Simulation summary

* LaGeAsO6 (P312): r2SCAN meta-GGA atomic volume 12.3 Å^3/atom
* Ni3Be (#139): r2SCAN meta-GGA atomic volume 9.8 Å^3/atom
* Ca5YGe3 (#44), (010) face: r2SCAN meta-GGA surface energy σ 0.77 J m⁻²
* ScAl3C3 (P63/mmc): r2SCAN meta-GGA density ρ 3.32 g cm⁻³, E_hull (compound itself excluded from the hull) -83 meV per atom, cohesive energy per atom 5.87 eV/atom
* AgBe2AlO4 (#164): HSE06 hybrid DFT calculated min. direct gap 4.01 eV, calculated SOC-corrected band gap 3.48 eV, density ρ 5.09 g cm⁻³, E_hull (compound itself excluded from the hull) 22 meV per atom
* LiSr4BiTe3 (#59): r2SCAN meta-GGA density ρ 4.97 g cm⁻³, E_hull (compound itself excluded from the hull) 38 meV per atom, cohesive energy per atom 3.64 eV/atom
* MgSc2Si2O8 (#14), ion: Cu, by: interstitial, directions: 1: a search for hops corrected in HSE06 (with a learned potential, which alone relaxed some or all structures) HSE06 migration barrier of interstitial Cu along the lowest-energy path 2.67 eV
* W2GaGeSi2 (#39), (100) face: r2SCAN meta-GGA surface energy σ 1.79 J m⁻²
* Lu2Mn2O7 (#227): r2SCAN meta-GGA bulk modulus K 221 GPa
* Al3VO6 (#3), ion: Cu, by: interstitial, directions: 1: a learned potential (on structures that it relaxed and DFT didn't) Em (Cu_i, lowest-barrier path, MLIP) 1.67 eV
* In2AlP3 (#44): HSE06 hybrid DFT calculated Eg 2.14 eV
* Sr4Bi2O (I4mm): r2SCAN+rVV10 elongation of the equilibrium morphology 1, Wulff-averaged surface energy 0.66 J m⁻²
* GeAs2Se4 (#84), (100) face: r2SCAN+rVV10 ionization energy 5.05 eV
* MgPdTeO6 (#149): r2SCAN meta-GGA atomic volume 11.2 Å^3/atom
* Ga4O5F2 (C2/m): rev-vdW-DF2 density ρ 5.30 g cm⁻³, E_hull (compound itself excluded from the hull) 40 meV per atom
* La3Sn2 (#127): r2SCAN meta-GGA density ρ 6.44 g cm⁻³, E_hull (compound itself excluded from the hull) 42 meV per atom, cohesive energy per atom 4.50 eV/atom, density of states at the Fermi level 0.51 per eV per atom